{"formula": "model ruthenium native oxide, disordered RuO2 on Ru(0001), OH density 3.8 per nm²", "case": "reaction O-H* + HfCpCl3 → O-Hf(C5H5)Cl2* + HCl (HfCpCl3 = trichloro(cyclopentadienyl)hafnium), surface cell area 1.57 nm²", "xc": "r2SCAN+rVV10", "remark": "one patch of a glass that a learned potential made; other bonds change too", "Hf-O distance of the bond formed in the reaction, in the product geometry [Å]": 2.13}
{"formula": "low-cristobalite SiO2(101) carrying 4.9 Si-H moieties per nm²", "case": "reaction HfCp(NMe2)3 → Hf(C5H5)(NMe2)2* + NMe2* (opening one of the surface's Si-O bonds; HfCp(NMe2)3 = (cyclopentadienyl)tris(dimethylamido)hafnium), surface cell area 1.63 nm²", "xc": "r2SCAN+rVV10", "Hf-O distance of the bond formed in the reaction, in the product geometry [Å]": 1.99, "N-Si distance of the bond formed in the reaction, in the product geometry [Å]": 1.71}
{"formula": "Si(100)-(2×1) with one Si–OH and one Si–H per dimer and all Si–OH sites along the same edge of the row", "case": "reaction O-H* + HfCp(NMe2)3 → O-Hf(C5H5)(NMe2)2* + HNMe2 (HfCp(NMe2)3 = (cyclopentadienyl)tris(dimethylamido)hafnium), surface cell area 1.18 nm²", "xc": "r2SCAN+rVV10", "Hf-O distance of the bond formed in the reaction, in the product geometry [Å]": 1.98}